Simulation summary

## beta-silicon nitride, -1.2% uniaxial strain along [1-100]
GFN1-xTB (tight binding) results
hole effective mass m_h* harmonically averaged over directions: 1.685 m_e
strain energy per atom: 1.168 meV atom⁻¹
uniaxial stress σ (positive in tension): -2.729 GPa